Simulation summary

We ran rev-vdW-DF2//r2SCAN+rVV10 on the etch step (*N)(*O)2Si(NH2) + HCl(g) → (*O)2SiCl(NH2) + *NH (HCl breaking the Si-N back bond) on NH₂/OH/NH-terminated a-Si₂N₂O (1.7, 3.4 and 3.4 groups/nm², respectively) (at the Si that starts bonded to O at 1.63, O at 1.64, N at 1.71 and N at 1.72 Å, whose 1.72 Å bond breaks, 1.18 nm² cell) (remark: r2SCAN+rVV10 missed its lab check on barriers; a proton is already shared or passed in the adsorbed state; its edge-sharing tetrahedra may be unusually reactive; one patch of a glass that a learned potential made; one site of one small amorphous model; the surface is metastable, as it has a lower form) and found that its activation energy E_a with respect to the adsorbed reactant state is 1.32 eV.
When a Ga atom (bonded to 4 O; 3.20 Å from the defect) at interstitial H (charge -1; as a hydroxyl; nearest metals Ga at 2.3 Å, Ga at 2.4 Å, Ga at 2.6 Å, Ga at 2.7 Å and Ga at 2.8 Å) in amorphous 1:4:1 indium-gallium-zinc oxide is calculated with r²SCAN (remark: such values missed their lab check; a learned potential made the glass; metals trap two of the electrons, and in HSE06 such forms are almost never as stable as charge +1; includes a lasting rearrangement of the glass), the ⁷¹Ga quadrupole coupling C_Q (eQV_zz/h) is 20.4 MHz and the quadrupole asymmetry parameter η is 0.75.
When Al(C₂H₅)₃Cl(ads) → Al(C₂H₅)₃(ads) + Cl(ads) on Al-terminated Ni₂Al₃(10-11) is calculated with harmonic transition-state theory on rev-vdW-DF2 (remark: this method missed its lab check on barriers; no saddle, and the path may rise further; a reactant or product has no intact minimum), the log10 of the rate constant of the forward reaction in s⁻¹ at 200 °C is 8.6, the log10 of the rate constant of the forward reaction in s⁻¹ at 300 °C is 9.6 and the log10 of the rate constant of the forward reaction in s⁻¹ at 400 °C is 10.3.
We ran HSE06 on r2SCAN+rVV10 geometries on wurtzite AlN with Y on 16.7% of the cation sites, with the dopants filling whole columns along c (stress-free, Al40Y8N48 cell, uniform polarization reversal through the layered hexagonal structure) (remark: not checked against measurements) and found that its activation barrier for ferroelectric switching is 293.8 meV per formula unit.
When a recoiling F atom in AlF3 (α-AlF3 structure, bonded to 2 Al, 176-atom cell at 0 K, kicked along [0.7 0.3 -1 0.95], 28° from pointing at a bonded neighbour, on a line that passes 0.8 Å from the F atom 5.0 Å ahead, one trajectory after a recoil of 42.8 eV) is calculated with r²SCAN (remark: not checked against measurements), the trajectory maximum of E_pot − E_pot(perfect crystal) is 27.78 eV.
When gaseous Ru(C6H6) (name: (benzene)ruthenium) is calculated with G0W0@ωB97X-D3(BJ)//ωB97X-D3(BJ) (remark: not checked against measurements), the binding energy of occupied level 7 counted down from the HOMO, degenerate levels counted once is 10.5 eV, the binding energy of occupied level 8 counted down from the HOMO, degenerate levels counted once is 12.3 eV, the binding energy of occupied level 9 counted down from the HOMO, degenerate levels counted once is 12.7 eV, the binding energy of occupied level 10 counted down from the HOMO, degenerate levels counted once is 14.7 eV, the binding energy of occupied level 11 counted down from the HOMO, degenerate levels counted once is 14.8 eV and the binding energy of occupied level 12 counted down from the HOMO, degenerate levels counted once is 15.9 eV.
We ran HSE06 ΔSCF on r2SCAN geometries on an O atom (neighbours Zn at 2.02 Å (which has 4 O), Zn at 2.03 Å (4 O), In at 2.20 Å (5 O), In at 2.24 Å (6 O)) in In-Zn-O in the amorphous phase (In:Zn at. ratio 1:3) (defect-free, quenched sample 6) (remark: not checked against measurements; a learned potential made the glass) and found that its E_B(O 1s) − ⟨E_B(O 1s, defect-free film)⟩ is -0.15 eV.
When Ru at an interstitial site in 4H-carborundum [P6₃mc] (4H polytype, charge -1, spin 1/2, about C1 symmetry, nucleus: Si with 3 C at 1.85 to 1.96 Å and 1 Ru at 2.16 Å, 2.16 Å from the atom with the most spin) is calculated with DD-PBE0 on HSE06 geometries (remark: the isotropic part lacks core polarization), the isotropic HFCC of ²⁹Si is -34.3 MHz and the anisotropic HF interaction constant b for ²⁹Si (defined by A∥ = a + 2b) is -4.93 MHz.
We ran GGA-PBEsol on a single Co atom adsorbed at a close-packed step of Ag(100) (remark: the same calculation in r2SCAN+rVV10 missed its lab check on barriers) and found that its E_d on the upper terrace (hop mechanism) is 0.784 eV, its energy barrier for hops parallel to the step, at its lower edge is 0.503 eV, its downhill hopping barrier across the step, from the upper edge is 1.032 eV, its Ehrlich–Schwöbel barrier via hopping (saddle-point energy at the step minus that on the terrace) is 0.297 eV, its exchange barrier for interlayer transport down the step, measured from the upper-edge site is 0.320 eV and its ΔE_ES for the exchange mechanism, E_TS(descent) − E_TS(terrace) is -0.415 eV.
When HCO adsorbed on Rh(111) precovered with 9.9 F per nm² (1.01 nm² cell) is calculated with rev-vdW-DF2 (remark: this method missed its lab check on clean surfaces), the formation energy relative to CH₄(g), H₂O(g) and H₂(g) is 1.47 eV.
When a surface O atom (bonded to 2 H and Al; accepting an H bond from O, donating an H bond to S; 0.1 Å above the adsorbate-free surface's top heavy atom) beside reacted EtSH (split into C2H5S (on Al) and H (on O)) on hydroxylated α-Al2O3(1-102), with 4.1 terminal OH and 4.1 bridging OH per nm² (coverage 0.82 per nm²) is calculated with r2SCAN on r2SCAN+rVV10 geometries (remark: other products may be lower), the Bader charge on O in the ground state is -1.39 e and the net Bader charge of the core-ionized oxygen atom, core-hole charge included is -0.86 e.
When a Sn-on-Zr substitution in zirconium boride [P6/mmm] is calculated with r²SCAN, the q_Bader(Sn) is 1.05 e, the magnetic moment on the Sn atom is 0 Bohr magnetons, the Ω_rel is 1.4 Å3, the shortest tin-boron distance is 2.60 angstrom and the shortest tin-zirconium distance is 3.14 angstrom.
We ran r²SCAN on an O atom (bonded to 2 In and 1 Ga at 1.89 to 2.13 Å) in In-Ga-O in the amorphous phase (In:Ga at. ratio 1:1) (defect-free, quenched sample 8) (remark: such values missed their lab check; a learned potential made the glass) and found that its electric quadrupole coupling constant C_Q of the O-17 nucleus is 3.23 MHz and its quadrupole asymmetry parameter η is 0.56.
When the reaction N-TaCl4* + N2H4 → N-TaCl3(NHNH2)* + HCl (co-reactant's ligand exchange; following N-H* + TaCl5 → N-TaCl4* + HCl; the grafted Ta is bonded to one N of the surface; one surface proton has also moved) on (0001)-oriented beta-Si₃N₄ with surface concentrations of 6.0 NH₂/nm2 and 6.0 NH/nm2 (1.50 nm² cell) is calculated with transition-state theory on rev-vdW-DF2//r2SCAN+rVV10 (remark: r2SCAN+rVV10 missed its lab check on barriers; a higher saddle may lie on the way; other bonds change too; the products lie above the transition state), the decadic logarithm of the rate of passage over the barrier (s⁻¹ per empty site) starting from gas at 1 Torr and 200 °C is -2.9, the decadic logarithm of the rate of passage over the barrier (s⁻¹ per empty site) starting from gas at 1 Torr and 300 °C is -2.3, the decadic logarithm of the rate of passage over the barrier (s⁻¹ per empty site) starting from gas at 1 Torr and 400 °C is -1.9, the log10(k_f/s⁻¹) at 100 °C starting from the adsorbed pre-reaction complex is -3.8, the log10(k_f/s⁻¹) at 200 °C starting from the adsorbed pre-reaction complex is -0.6 and the log10(k_f/s⁻¹) at 300 °C starting from the adsorbed pre-reaction complex is 1.4.
When the H-N pair (interstitial H and interstitial N) in iridium [Fm-3m] (108-site supercell) is calculated with r²SCAN (remark: not checked against measurements; only an order of magnitude, with no vibrational entropy), the log10 of the equilibrium association constant K = [XY]/([X][Y]) in dilute solution at 100 °C (pair and free-solute concentrations per host atom) is 1.8 and the log10 of the equilibrium association constant K = [XY]/([X][Y]) in dilute solution at 400 °C (pair and free-solute concentrations per host atom) is 1.5.
When the ligand transfer F* + SiHCl(CH3)2 → H* + SiFCl(CH3)2, which hands H to a top Zr atom (originally bonded to 5 F and 3 O) on fluorinated m-ZrO₂(-111) with 18.0 F/nm² (1.33 nm² cell) is calculated with r2SCAN+rVV10 (remark: not checked against measurements; the product has a lower form; the starting site has a lower form; the surface is metastable, as it has a lower form), the reaction energy from the separated reactants to the separated products is 0.79 eV and the desorption energy of the product molecule is 0.64 eV.